Relaxed structures from a DFT study of an extra N atom in amorphous Ta50C25N25

They can include metastable forms, forms that only their symmetry keeps from distorting, and reference structures, such as a clean host or a free molecule. Many lattices were held, and may come from another functional. Learned potentials proposed many of the starting structures, and made any amorphous part.

A cell of the glass with one added N atom (28 C, 29 N and 56 Ta atoms), relaxed in r2SCAN:
113
Lattice="11.2137 0.1837 -0.1675 0.1822 11.0135 0.0896 -0.1683 0.0916 11.1235" pbc="T T T"
C 10.224 0.221 0.037
Ta 7.124 5.273 -0.041
Ta 6.31 11.044 0.247
Ta 2.794 2.165 0.268
Ta 5.686 3.005 0.521
N 0.173 5.928 0.526
N 3.844 3.994 0.72
Ta 9.298 9.619 0.822
Ta 4.482 5.966 0.854
Ta 1.449 10.461 0.902
N 1.259 3.43 0.968
N 8.893 5.038 1.02
Ta 1.515 7.387 0.987
Ta 8.472 1.392 1.391
N 6.501 6.638 1.428
Ta 4.178 9.434 1.487
C 9.973 2.75 1.672
Ta 10.959 4.667 1.768
Ta 8.789 6.905 1.935
N 6.824 2.849 2.102
N 10.526 8.157 2.091
C 5.018 0.119 2.324
N 2.134 8.904 2.298
Ta 2.807 4.098 2.529
N 1.093 0.514 2.592
C 9.117 10.694 2.628
N 1.537 5.891 2.711
Ta 3.183 1.105 2.845
Ta 6.923 9.813 2.795
Ta 8.484 3.822 2.983
C 4.231 5.602 3.098
N 5.086 8.519 3.207
Ta 10.996 1.914 3.426
C 9.814 5.547 3.446
Ta 6.093 6.607 3.381
Ta 3.222 7.473 3.414
N 4.08 2.82 3.544
N 7.776 7.993 3.529
Ta 6.006 1.656 3.619
Ta 0.203 6.758 3.816
Ta 9.574 9.036 3.781
N 0.982 3.309 3.961
Ta 1.564 10.037 4.098
N 6.909 4.913 4.341
Ta 8.641 0.65 4.37
Ta 4.71 10.118 4.49
C 9.376 2.73 4.717
N 2.726 0.496 4.8
Ta 4.819 4.261 4.802
N 0.199 8.666 4.848
C 6.779 10.815 4.838
Ta 8.395 6.394 4.896
C 11.042 0.474 5.039
Ta 10.654 4.434 5.146
C 3.163 8.785 5.259
C 5.812 2.553 5.645
Ta 2.029 2.481 5.784
Ta 7.796 3.572 5.801
N 0.508 6.032 5.807
N 9.197 8.136 5.764
C 6.459 7.105 5.995
Ta 7.362 9.091 6.054
Ta 1.57 7.806 6.215
C 3.271 4.146 6.251
Ta 10.429 9.802 6.432
C 5.574 6.152 6.522
Ta 6.886 0.959 6.639
C 8.907 5.196 6.647
Ta 10.174 1.702 6.691
Ta 2.739 10.502 6.747
Ta 4.574 8.135 6.756
C 0.385 3.166 6.959
Ta 10.165 6.866 7.199
Ta 4.548 2.514 7.299
Ta 1.429 4.989 7.43
C 2.786 1.379 7.539
C 1.247 9.392 7.599
C 8.197 10.284 7.636
C 8.279 2.358 7.657
Ta 4.229 5.33 7.819
N 2.814 6.979 7.851
N 4.02 9.599 8.118
C 5.497 0.883 8.214
Ta 9.868 4.001 8.225
Ta 7.019 6.576 8.216
N 10.474 8.671 8.293
N 5.277 3.81 8.639
Ta 6.127 9.905 8.601
Ta 1.366 2.345 8.729
C 10.498 1.835 8.861
N 2.588 4.233 8.925
C 0.01 5.659 8.946
Ta 1.124 7.624 9.067
Ta 8.673 8.693 9.067
Ta 7.021 3.158 9.152
Ta 3.613 0.351 9.291
Ta 8.56 0.672 9.259
N 8.061 4.882 9.344
Ta 0.2 10.434 9.335
Ta 3.984 7.883 9.648
C 5.465 6.422 9.891
C 1.551 0.757 10.261
Ta 9.633 6.02 10.264
C 7.56 10.065 10.302
Ta 1.317 4.799 10.411
N 2.514 6.641 10.611
C 4.829 9.636 10.597
N 4.43 1.587 10.721
N 7.181 1.796 10.675
N 0.836 8.919 10.698
Ta 10.914 2.245 10.933
C 8.751 7.763 10.994
Ta 6.516 8.207 11.028

A cell of the glass after its guest was taken out (28 C, 28 N and 56 Ta atoms), relaxed in r2SCAN:
112
Lattice="11.2137 0.1837 -0.1675 0.1822 11.0135 0.0896 -0.1683 0.0916 11.1235" pbc="T T T"
C 10.222 0.231 0.038
Ta 7.122 5.25 -0.041
Ta 6.313 11.046 0.217
Ta 2.816 2.131 0.307
Ta 5.68 2.983 0.512
N 0.165 5.885 0.571
N 3.857 3.969 0.748
Ta 9.305 9.617 0.815
Ta 4.485 5.95 0.852
Ta 1.489 10.421 0.903
N 1.274 3.406 0.965
N 8.881 5.027 1.035
Ta 1.527 7.347 0.982
Ta 8.511 1.404 1.342
N 6.507 6.631 1.425
Ta 4.17 9.414 1.453
C 10.007 2.733 1.696
Ta 10.978 4.621 1.835
Ta 8.776 6.901 1.945
N 6.805 2.84 2.099
N 10.484 8.185 2.097
N 2.133 8.856 2.289
C 5.206 11.109 2.367
Ta 2.792 4.15 2.542
N 1.158 0.536 2.568
C 9.133 10.746 2.626
N 1.546 5.938 2.745
Ta 3.213 1.103 2.801
Ta 6.929 9.814 2.755
Ta 8.478 3.756 3.015
C 4.248 5.583 3.091
N 5.062 8.494 3.187
Ta 6.096 6.598 3.386
Ta 11.077 1.883 3.491
C 9.785 5.556 3.453
Ta 3.204 7.464 3.451
N 7.763 8.02 3.543
Ta 5.959 1.646 3.64
N 3.886 2.8 3.697
Ta 0.178 6.802 3.826
Ta 9.562 9.084 3.801
N 0.91 3.407 3.885
Ta 1.649 10.044 4.074
Ta 8.512 0.71 4.325
N 6.905 4.903 4.334
Ta 4.72 10.061 4.457
C 9.443 2.65 4.731
Ta 4.775 4.28 4.819
C 6.74 10.812 4.815
Ta 8.384 6.412 4.91
N 0.197 8.743 4.852
Ta 10.634 4.445 5.127
C 3.137 8.889 5.268
C 0.628 0.492 5.422
C 5.804 2.573 5.645
Ta 1.946 2.535 5.753
Ta 7.806 3.544 5.775
N 0.479 6.049 5.802
N 9.197 8.166 5.768
C 6.446 7.108 5.997
Ta 7.339 9.092 6.033
Ta 1.578 7.8 6.19
C 3.278 4.199 6.284
Ta 10.471 9.799 6.473
Ta 6.87 0.956 6.647
C 8.889 5.193 6.646
C 5.568 6.167 6.551
Ta 10.283 1.666 6.652
Ta 2.549 10.555 6.682
Ta 4.531 8.154 6.753
C 0.362 3.202 6.982
Ta 10.151 6.856 7.194
Ta 4.527 2.512 7.286
Ta 1.441 5.005 7.423
C 2.779 1.401 7.466
C 8.285 2.333 7.628
C 8.16 10.279 7.623
C 1.256 9.351 7.651
Ta 4.238 5.346 7.853
N 2.803 6.965 7.852
N 3.968 9.584 8.133
C 5.474 0.876 8.19
Ta 9.855 3.972 8.204
Ta 7.027 6.559 8.216
N 10.461 8.662 8.287
N 5.268 3.789 8.642
Ta 6.098 9.897 8.591
Ta 1.369 2.331 8.725
C 10.502 1.839 8.852
N 2.567 4.225 8.936
C -0.005 5.643 8.947
Ta 8.656 8.693 9.05
Ta 7.019 3.142 9.135
Ta 1.107 7.614 9.075
Ta 3.581 0.343 9.242
Ta 8.584 0.667 9.209
N 8.073 4.857 9.355
Ta 0.204 10.431 9.367
Ta 3.962 7.89 9.655
C 5.463 6.417 9.884
C 1.554 0.755 10.266
Ta 9.626 6.01 10.285
C 7.559 10.066 10.283
Ta 1.305 4.78 10.414
N 7.194 1.789 10.65
N 2.493 6.624 10.592
C 4.84 9.633 10.594
N 4.429 1.575 10.67
N 0.804 8.894 10.715
Ta 10.936 2.243 10.933
C 8.759 7.761 10.985
Ta 6.519 8.184 11.008

A cell of the glass with one added N atom (28 C, 29 N and 56 Ta atoms), relaxed in r2SCAN:
113
Lattice="11.2137 0.1837 -0.1675 0.1822 11.0135 0.0896 -0.1683 0.0916 11.1235" pbc="T T T"
Ta 7.11 5.251 -0.017
C 10.429 11.179 0.122
Ta 2.77 2.141 0.291
Ta 6.294 11.021 0.272
N 0.159 5.915 0.545
Ta 5.669 2.987 0.561
N 3.827 3.972 0.747
Ta 4.469 5.942 0.877
Ta 9.267 9.598 0.857
Ta 1.369 10.45 0.897
N 1.238 3.41 0.982
N 8.884 5.032 1.048
Ta 1.512 7.369 1.016
Ta 8.434 1.384 1.428
N 6.488 6.616 1.455
Ta 4.187 9.396 1.511
C 9.949 2.732 1.691
Ta 10.949 4.66 1.788
Ta 8.784 6.905 1.962
N 6.818 2.809 2.141
N 10.54 8.159 2.115
N 2.14 8.926 2.286
Ta 2.786 4.093 2.545
C 5.168 11.098 2.468
N 1.057 0.491 2.602
N 1.515 5.865 2.724
C 9.109 10.687 2.657
Ta 6.904 9.784 2.824
Ta 3.165 1.115 2.878
Ta 8.474 3.817 3.004
C 4.213 5.598 3.125
N 5.083 8.483 3.23
Ta 10.968 1.905 3.437
Ta 6.08 6.588 3.403
Ta 3.198 7.466 3.417
C 9.804 5.538 3.474
Ta 5.982 1.628 3.65
N 4.075 2.818 3.553
N 7.771 7.979 3.562
Ta 0.19 6.752 3.829
Ta 9.564 9.027 3.817
N 0.954 3.296 3.973
Ta 1.504 10.061 4.117
Ta 8.63 0.63 4.408
N 6.902 4.89 4.357
Ta 4.714 10.077 4.536
C 9.355 2.712 4.74
C 2.767 0.44 4.83
Ta 4.803 4.237 4.824
Ta 8.379 6.376 4.926
N 0.187 8.644 4.902
C 6.772 10.791 4.871
C 11.022 0.455 5.059
Ta 10.634 4.41 5.172
C 3.162 8.723 5.287
C 5.806 2.537 5.668
Ta 2.022 2.436 5.783
Ta 7.781 3.557 5.825
N 0.492 6.007 5.824
N 9.181 8.12 5.796
C 6.441 7.081 6.019
Ta 7.343 9.066 6.091
Ta 1.556 7.756 6.229
C 3.258 4.122 6.265
C 5.55 6.129 6.538
Ta 10.414 9.78 6.476
Ta 6.874 0.94 6.67
Ta 10.158 1.67 6.733
C 8.89 5.179 6.675
Ta 4.562 8.113 6.797
Ta 2.704 10.485 6.793
C 0.363 3.133 6.975
Ta 10.153 6.845 7.222
Ta 4.527 2.491 7.311
Ta 1.412 4.946 7.445
C 2.766 1.358 7.563
N 1.232 9.365 7.554
C 8.257 2.342 7.685
C 8.194 10.265 7.665
Ta 4.205 5.307 7.842
N 2.795 6.983 7.877
C 5.485 0.866 8.234
Ta 7.007 6.56 8.236
N 3.989 9.579 8.157
Ta 9.843 3.986 8.252
N 10.485 8.669 8.331
N 5.261 3.791 8.639
Ta 6.109 9.881 8.633
Ta 1.336 2.313 8.746
C 10.456 1.838 8.907
N 2.582 4.217 8.945
C -0.005 5.644 8.968
Ta 1.111 7.582 9.083
Ta 8.664 8.669 9.094
Ta 6.996 3.141 9.178
Ta 3.625 0.353 9.312
Ta 8.531 0.651 9.296
N 8.048 4.858 9.374
Ta 0.149 10.451 9.361
Ta 3.963 7.861 9.674
C 5.45 6.402 9.916
C 1.528 0.736 10.271
Ta 9.614 6.006 10.29
C 7.54 10.038 10.325
Ta 1.295 4.777 10.423
N 2.496 6.612 10.63
C 4.809 9.612 10.623
N 7.16 1.777 10.704
N 0.93 8.909 10.675
N 4.42 1.575 10.759
Ta 10.896 2.237 10.963
C 8.753 7.755 11.027
Ta 6.502 8.177 11.049

A cell of the glass after its guest was taken out (28 C, 28 N and 56 Ta atoms), relaxed in r2SCAN:
112
Lattice="11.2137 0.1837 -0.1675 0.1822 11.0135 0.0896 -0.1683 0.0916 11.1235" pbc="T T T"
Ta 11.069 2.143 -0.142
Ta 7.11 5.242 -0.021
C 10.249 0.19 0.054
Ta 2.792 2.152 0.285
Ta 6.298 11.012 0.26
Ta 5.695 2.974 0.541
N 0.14 5.902 0.529
N 3.845 3.967 0.744
Ta 9.271 9.604 0.825
Ta 4.472 5.936 0.87
N 1.255 3.412 0.991
N 8.881 5.022 1.015
Ta 1.483 7.382 1.007
Ta 1.508 10.43 0.964
Ta 8.435 1.368 1.421
N 6.502 6.631 1.429
Ta 4.18 9.396 1.524
C 9.941 2.732 1.677
Ta 10.939 4.653 1.765
Ta 8.765 6.883 1.935
N 6.813 2.78 2.141
N 10.522 8.118 2.085
N 2.128 8.861 2.357
Ta 2.802 4.074 2.549
C 5.177 11.097 2.493
N 1.086 0.496 2.615
N 1.514 5.835 2.691
C 9.133 10.68 2.654
Ta 6.916 9.798 2.838
Ta 3.176 1.101 2.918
Ta 8.46 3.796 3.008
C 4.218 5.589 3.117
N 5.066 8.482 3.265
Ta 10.976 1.903 3.424
C 9.79 5.515 3.447
Ta 6.078 6.594 3.372
Ta 3.188 7.447 3.465
N 4.092 2.827 3.564
N 7.765 7.973 3.55
Ta 5.996 1.633 3.683
Ta 0.203 6.704 3.816
Ta 9.57 8.993 3.767
N 0.981 3.268 3.967
Ta 1.53 10.049 4.159
Ta 8.658 0.618 4.414
N 6.887 4.923 4.366
Ta 4.723 10.082 4.579
C 9.373 2.675 4.744
Ta 4.802 4.262 4.835
N 0.21 8.599 4.799
C 2.817 0.456 4.92
Ta 8.394 6.371 4.914
C 6.798 10.792 4.89
C 11.103 0.478 5.073
Ta 10.617 4.389 5.167
C 3.138 8.812 5.308
C 5.805 2.556 5.678
Ta 1.995 2.456 5.785
Ta 7.785 3.546 5.796
N 0.466 5.969 5.824
N 9.226 8.119 5.771
C 6.448 7.122 6.063
Ta 1.597 7.66 6.126
Ta 7.397 9.079 6.119
C 3.251 4.134 6.279
Ta 10.59 9.739 6.375
C 8.93 5.176 6.633
C 5.564 6.166 6.583
Ta 6.862 0.946 6.686
Ta 10.206 1.624 6.764
Ta 4.511 8.133 6.809
Ta 2.466 10.504 6.825
C 0.34 3.132 6.984
Ta 10.15 6.885 7.233
Ta 4.5 2.478 7.305
Ta 1.407 4.932 7.446
C 2.748 1.357 7.562
C 8.258 2.359 7.667
C 8.168 10.31 7.695
Ta 4.21 5.308 7.848
N 2.764 6.958 7.855
N 3.871 9.592 8.147
C 5.45 0.848 8.222
Ta 9.834 4.007 8.205
Ta 6.968 6.654 8.279
N 10.635 8.812 8.278
Ta 6.072 9.866 8.638
Ta 1.317 2.287 8.745
N 5.22 3.765 8.651
C 10.417 1.856 8.938
C -0.008 5.646 8.949
N 2.55 4.194 8.953
Ta 1.113 7.549 9.085
Ta 8.737 8.745 9.062
Ta 6.982 3.167 9.155
Ta 3.567 0.334 9.289
Ta 8.494 0.693 9.296
N 8.03 4.889 9.346
Ta 0.112 10.457 9.49
Ta 3.946 7.867 9.682
C 5.434 6.402 9.905
C 1.517 0.75 10.327
Ta 9.603 6.033 10.258
C 7.542 10.043 10.31
Ta 1.286 4.786 10.428
N 2.493 6.597 10.646
C 4.804 9.602 10.629
N 7.155 1.795 10.684
N 0.876 8.91 10.697
N 4.414 1.55 10.76
C 8.768 7.776 10.992
Ta 6.522 8.18 11.019

A cell of the glass with one added N atom (28 C, 29 N and 56 Ta atoms), relaxed in r2SCAN:
113
Lattice="10.9231 0.0665 -0.241 0.0669 10.9614 -0.185 -0.2429 -0.1852 11.2615" pbc="T T T"
C 10.855 10.876 -0.396
Ta 9.994 6.794 -0.134
C 0.912 8.229 -0.133
Ta 7.957 10.806 -0.147
C 8.756 1.791 0.039
N 8.834 8.826 -0.047
N 5.903 10.315 0.091
Ta 5.203 1.459 0.206
Ta 4.402 4.262 0.341
N 8.23 5.703 0.301
Ta 2.029 6.421 0.457
Ta 4.873 8.131 0.482
N 6.135 3.163 1.028
C 5.643 6.094 1.062
Ta 2.293 9.486 1.194
Ta 10.481 9.239 1.26
Ta 10.507 1.45 1.412
Ta 2.421 2.104 1.42
Ta 7.63 7.563 1.376
C 2.608 4.529 1.73
Ta 7.763 2.115 1.837
C 9.31 3.598 1.751
Ta 0.389 4.519 1.823
C 0.123 6.756 1.94
C 3.202 7.632 1.867
N 4.309 1.163 2.03
Ta 7.253 4.84 2.029
Ta 5.874 10.717 2.163
N 6.001 8.653 2.294
Ta 4.227 5.822 2.623
N 8.919 8.651 2.67
N 0.87 2.632 2.811
C 9.475 4.555 2.817
C 0.391 10.751 2.834
Ta 5.155 2.921 2.984
N 7.555 6.555 3.272
Ta 1.601 7.057 3.339
Ta 8.973 10.672 3.292
Ta 9.614 6.606 3.35
Ta 4.199 8.657 3.586
Ta 3.224 0.838 3.821
C 7.043 3.663 3.902
Ta 2.199 3.931 3.873
N 6.97 10.59 3.889
C 9.125 1.726 3.984
N 4.202 4.317 4.176
N 5.172 6.852 4.157
Ta 7.273 8.468 4.165
Ta 1.37 9.627 4.357
Ta 0.322 1.543 4.561
Ta 7.07 1.634 4.678
N 4.938 1.608 4.8
Ta 8.978 3.776 4.79
C 0.111 7.796 4.948
N 2.646 7.737 5.019
C 3.326 10.259 5.046
Ta 6.803 5.711 5.07
C 9.586 7.957 5.188
C 8.933 9.417 5.249
N 2.319 2.16 5.395
Ta 5.461 10.522 5.369
Ta 3.827 6.069 5.489
N 2.336 4.731 5.888
N 0.361 0.024 6.044
Ta 4.187 3.18 5.984
N 10.421 2.633 6.084
C 7.176 7.433 6.125
Ta 9.293 0.809 6.416
Ta 10.736 9.227 6.43
N 5.331 5.108 6.545
Ta 1.224 6.584 6.479
C 7.159 0.483 6.567
N 8.082 4.675 6.641
Ta 3.424 8.817 6.607
Ta 2.193 0.422 6.782
N 10.792 5.185 6.803
Ta 9.009 6.61 6.939
Ta 1.352 3.391 7.043
Ta 7.536 9.366 7.058
N 5.362 9.268 7.156
N 5.404 2.498 7.428
C 3.14 6.95 7.641
Ta 5.485 7.131 7.568
Ta 9.476 3.512 7.689
N 9.708 10.504 7.9
Ta 6.538 4.083 8.043
C 0.273 7.681 8.094
N 2.782 10.006 8.178
N 1.766 1.729 8.352
Ta 6.569 1.105 8.495
N 2.029 4.288 8.787
Ta 3.761 2.825 8.855
C 7.908 2.688 9
Ta 0.133 5.607 9.094
C 9.206 6.797 9.089
N 7.028 10.092 9.091
Ta 3.311 5.754 9.323
Ta 10.205 9.018 9.341
Ta 4.889 9.651 9.331
N 4.627 0.85 9.392
Ta 2.023 8.248 9.35
Ta 9.511 1.117 9.502
Ta 7.561 8.035 9.515
C 4.966 4.352 9.553
C 5.321 7.544 9.678
Ta 2.49 0.413 9.929
Ta 0.856 2.896 10.094
Ta 6.272 5.764 10.388
C 3.184 9.48 10.725
C 3.029 2.386 10.83
Ta 8.886 3.727 10.77
C 0.044 4.716 11.018
C 0.646 0.734 11.155

A cell of the glass after its guest was taken out (28 C, 28 N and 56 Ta atoms), relaxed in r2SCAN:
112
Lattice="10.9231 0.0665 -0.241 0.0669 10.9614 -0.185 -0.2429 -0.1852 11.2615" pbc="T T T"
C 10.891 10.857 -0.377
Ta 9.976 6.78 -0.141
C 0.907 8.217 -0.145
Ta 7.95 10.786 -0.121
C 8.764 1.77 0.044
N 8.824 8.806 -0.033
N 5.891 10.301 0.105
Ta 5.198 1.457 0.216
N 8.22 5.685 0.297
Ta 4.393 4.279 0.36
Ta 2.024 6.433 0.446
Ta 4.855 8.139 0.47
N 6.135 3.163 1.028
C 5.645 6.109 1.038
Ta 2.255 9.537 1.129
Ta 10.464 9.206 1.277
Ta 10.514 1.438 1.425
Ta 2.423 2.09 1.439
Ta 7.585 7.544 1.389
Ta 7.766 2.111 1.841
C 9.303 3.595 1.75
Ta 0.383 4.522 1.832
C 2.612 4.63 1.786
C 3.17 7.655 1.845
C 0.093 6.773 1.939
N 4.32 1.167 2.04
Ta 7.218 4.853 2.036
Ta 5.875 10.701 2.178
N 5.942 8.626 2.343
Ta 4.247 5.836 2.627
N 8.875 8.626 2.677
N 0.877 2.644 2.811
C 9.457 4.565 2.806
C 0.373 10.728 2.856
Ta 5.155 2.93 2.983
N 7.412 6.548 3.33
Ta 9.55 6.612 3.324
Ta 1.578 7.036 3.332
Ta 8.98 10.657 3.301
Ta 4.102 8.715 3.546
Ta 3.243 0.828 3.836
C 7.054 3.649 3.914
Ta 2.214 3.934 3.887
N 6.974 10.579 3.892
C 9.14 1.718 3.971
N 4.235 4.368 4.146
Ta 7.262 8.469 4.199
Ta 1.352 9.601 4.385
Ta 0.341 1.535 4.555
Ta 7.079 1.633 4.676
N 4.949 1.636 4.809
Ta 9.021 3.756 4.789
C 0.095 7.752 4.934
N 2.657 7.782 4.968
Ta 6.832 5.616 5.094
C 3.332 10.291 5.079
C 9.574 7.926 5.183
C 8.932 9.399 5.25
N 2.337 2.162 5.411
Ta 3.88 6.126 5.378
Ta 5.473 10.525 5.38
N 2.419 4.751 5.891
Ta 4.219 3.275 5.975
N 0.351 0.008 6.059
N 10.437 2.618 6.092
C 7.162 7.414 6.109
Ta 9.312 0.805 6.427
Ta 10.722 9.193 6.427
Ta 1.281 6.575 6.456
C 7.167 0.487 6.569
N 8.094 4.646 6.641
N 5.331 5.107 6.552
Ta 3.438 8.823 6.592
Ta 2.171 0.433 6.772
Ta 1.377 3.416 7.023
N -0.106 5.123 7.009
Ta 8.995 6.602 6.95
Ta 7.55 9.368 7.064
N 5.369 9.28 7.165
N 5.375 2.486 7.444
Ta 5.51 7.137 7.538
C 3.173 6.959 7.607
Ta 9.488 3.497 7.696
N 9.714 10.495 7.902
Ta 6.532 4.073 8.041
C 0.279 7.659 8.085
N 2.775 10.015 8.159
N 1.788 1.75 8.338
Ta 6.564 1.104 8.489
N 2.044 4.304 8.789
Ta 3.763 2.843 8.859
C 7.916 2.664 8.99
Ta 0.139 5.598 9.079
C 9.202 6.792 9.089
N 7.031 10.105 9.107
Ta 3.337 5.78 9.312
Ta 2.017 8.253 9.329
Ta 10.208 9.009 9.348
Ta 4.885 9.649 9.326
N 4.622 0.853 9.405
Ta 9.531 1.104 9.516
Ta 7.561 8.039 9.516
C 4.966 4.35 9.57
C 5.312 7.535 9.662
Ta 2.498 0.425 9.921
Ta 0.876 2.907 10.115
Ta 6.28 5.762 10.372
C 3.186 9.488 10.699
C 3.037 2.395 10.848
Ta 8.888 3.712 10.777
C 0.039 4.716 11.017
C 0.671 0.725 11.18

A cell of the glass with one added N atom (28 C, 29 N and 56 Ta atoms), relaxed in r2SCAN:
113
Lattice="10.9231 0.0665 -0.241 0.0669 10.9614 -0.185 -0.2429 -0.1852 11.2615" pbc="T T T"
Ta 10.048 6.791 -0.199
Ta 7.926 10.777 -0.178
C 0.93 8.264 -0.135
N 8.86 8.825 -0.086
C 0.079 10.843 -0.005
C 8.761 1.747 0.057
N 5.872 10.343 0.101
C 1.113 0.833 0.156
Ta 5.204 1.486 0.201
N 8.251 5.751 0.173
Ta 4.391 4.318 0.362
Ta 2.016 6.46 0.468
Ta 4.818 8.159 0.532
N 6.132 3.174 1.019
C 5.642 6.149 1.072
Ta 2.2 9.64 1.081
Ta 7.6 7.564 1.347
Ta 10.457 9.171 1.311
Ta 10.497 1.454 1.489
Ta 2.43 2.12 1.484
C 9.287 3.613 1.719
Ta 0.377 4.531 1.849
C 2.617 4.642 1.806
Ta 7.757 2.114 1.851
C 0.078 6.787 1.9
C 3.138 7.677 1.874
N 4.325 1.183 2.04
Ta 7.236 4.875 1.965
Ta 5.882 10.726 2.167
N 5.916 8.65 2.34
Ta 4.248 5.854 2.637
N 8.848 8.633 2.665
N 0.873 2.68 2.843
C 9.434 4.593 2.765
C 0.323 10.699 2.911
Ta 5.151 2.951 2.965
N 7.394 6.551 3.302
Ta 9.525 6.623 3.297
Ta 1.55 7.019 3.349
Ta 8.985 10.632 3.341
Ta 4.066 8.739 3.548
C 9.149 1.716 3.848
C 7.051 3.638 3.825
Ta 3.262 0.819 3.852
Ta 2.219 3.948 3.9
N 6.958 10.567 3.893
N 4.24 4.37 4.165
Ta 7.234 8.459 4.18
Ta 1.31 9.571 4.413
Ta 0.366 1.495 4.542
Ta 7.074 1.618 4.652
Ta 9.014 3.714 4.717
N 4.96 1.646 4.804
Ta 6.785 5.586 5.025
C 0.064 7.687 4.973
N 2.621 7.775 4.98
C 3.302 10.279 5.081
C 9.536 7.871 5.202
C 8.91 9.371 5.278
N 2.343 2.162 5.401
Ta 3.86 6.141 5.382
Ta 5.452 10.52 5.397
N 2.395 4.772 5.908
N 10.44 2.573 6.033
Ta 4.239 3.277 5.992
N 0.379 -0.057 6.087
C 7.11 7.388 6.054
Ta 9.332 0.744 6.419
N 8.092 4.543 6.489
N 5.315 5.114 6.534
Ta 1.249 6.537 6.509
Ta 10.669 9.108 6.48
C 7.173 0.486 6.556
Ta 3.375 8.82 6.605
Ta 2.181 0.456 6.785
N 10.782 5.157 6.766
Ta 1.363 3.367 6.979
Ta 8.875 6.476 7.003
Ta 7.462 9.315 7.028
N 5.316 9.253 7.173
N 5.418 2.508 7.414
Ta 9.469 3.455 7.644
C 3.171 6.964 7.649
Ta 5.505 7.126 7.57
N 9.85 10.556 7.923
Ta 6.575 4.136 8.059
N 2.779 10.024 8.184
C 0.02 7.576 8.303
N 1.739 1.709 8.365
Ta 6.599 1.131 8.46
N 7.226 6.13 8.492
N 2.06 4.208 8.791
Ta 3.773 2.828 8.871
C 9.782 7.13 8.917
C 7.901 2.756 9.004
Ta 0.254 5.395 9.09
N 7.043 10.07 9.093
Ta 3.27 5.736 9.312
Ta 2 8.26 9.339
Ta 4.873 9.674 9.341
N 4.652 0.868 9.383
Ta 7.705 7.98 9.365
Ta 9.44 1.154 9.457
Ta 10.214 9.257 9.479
C 4.984 4.346 9.573
C 5.323 7.617 9.722
Ta 2.513 0.417 9.944
Ta 0.912 2.827 10.131
Ta 6.175 5.838 10.348
C 3.196 9.451 10.697
Ta 8.916 3.717 10.777
C 3.051 2.39 10.867
C 0.059 4.672 11.04

A cell of the glass after its guest was taken out (28 C, 28 N and 56 Ta atoms), relaxed in r2SCAN:
112
Lattice="10.9231 0.0665 -0.241 0.0669 10.9614 -0.185 -0.2429 -0.1852 11.2615" pbc="T T T"
C 10.959 10.91 -0.28
Ta 10.022 6.789 -0.207
C 0.912 8.258 -0.155
Ta 7.941 10.806 -0.159
N 8.85 8.813 -0.056
C 1.008 0.906 0.045
C 8.781 1.775 0.065
N 5.877 10.299 0.1
Ta 5.217 1.464 0.199
N 8.257 5.735 0.25
Ta 4.399 4.295 0.356
Ta 2.009 6.46 0.448
Ta 4.843 8.146 0.481
N 6.134 3.17 1.017
C 5.653 6.128 1.034
Ta 2.231 9.595 1.085
Ta 10.468 9.184 1.299
Ta 7.597 7.563 1.371
Ta 10.501 1.459 1.488
Ta 2.423 2.091 1.467
C 9.297 3.613 1.74
Ta 7.76 2.118 1.845
Ta 0.384 4.527 1.847
C 2.619 4.65 1.797
C 3.151 7.673 1.847
C 0.07 6.791 1.895
N 4.333 1.173 2.037
Ta 7.232 4.871 1.999
Ta 5.882 10.707 2.161
N 5.923 8.631 2.343
Ta 4.247 5.849 2.621
N 8.861 8.634 2.671
N 0.887 2.666 2.836
C 9.447 4.582 2.794
C 0.335 10.715 2.904
Ta 5.154 2.939 2.967
N 7.398 6.551 3.316
Ta 9.535 6.619 3.315
Ta 1.556 7.03 3.329
Ta 8.978 10.647 3.321
Ta 4.076 8.728 3.536
Ta 3.246 0.822 3.839
C 9.148 1.726 3.904
C 7.051 3.641 3.875
Ta 2.226 3.948 3.892
N 6.956 10.57 3.892
N 4.245 4.372 4.152
Ta 7.245 8.462 4.187
Ta 1.317 9.584 4.405
Ta 0.354 1.51 4.564
Ta 7.075 1.623 4.661
N 4.954 1.636 4.803
Ta 9.011 3.742 4.767
Ta 6.795 5.59 5.048
C 0.071 7.713 4.97
N 2.631 7.772 4.964
C 3.309 10.279 5.074
C 9.541 7.897 5.193
C 8.919 9.39 5.266
N 2.344 2.165 5.405
Ta 3.861 6.128 5.381
Ta 5.456 10.518 5.388
N 2.392 4.77 5.895
Ta 4.234 3.267 5.98
N 0.368 -0.033 6.084
N 10.431 2.594 6.077
C 7.128 7.392 6.073
Ta 9.321 0.767 6.417
Ta 1.231 6.543 6.495
Ta 10.681 9.136 6.473
C 7.167 0.484 6.564
N 8.079 4.614 6.595
N 5.315 5.104 6.554
Ta 3.387 8.805 6.592
Ta 2.182 0.44 6.778
Ta 8.91 6.563 6.949
Ta 1.374 3.38 7
N -0.12 5.081 7.002
Ta 7.484 9.332 7.031
N 5.329 9.245 7.158
N 5.393 2.482 7.44
Ta 5.515 7.12 7.54
C 3.141 6.965 7.644
Ta 9.474 3.493 7.681
N 9.794 10.563 7.916
Ta 6.54 4.066 8.05
N 2.777 10.014 8.165
C -0.041 7.558 8.279
N 1.768 1.728 8.363
Ta 6.573 1.09 8.492
N 2.079 4.25 8.79
Ta 3.77 2.838 8.863
C 9.699 7.109 8.918
C 7.914 2.681 8.994
Ta 0.242 5.408 9.081
N 7.021 10.058 9.09
Ta 3.32 5.771 9.318
Ta 1.964 8.274 9.315
Ta 4.879 9.626 9.316
N 4.621 0.838 9.403
Ta 7.651 8.042 9.44
Ta 9.501 1.15 9.507
Ta 10.193 9.242 9.455
C 4.971 4.364 9.556
C 5.356 7.549 9.671
Ta 2.515 0.411 9.923
Ta 0.931 2.86 10.164
Ta 6.276 5.784 10.362
C 3.189 9.439 10.669
Ta 8.913 3.731 10.77
C 3.064 2.383 10.866
C 0.06 4.687 11.04
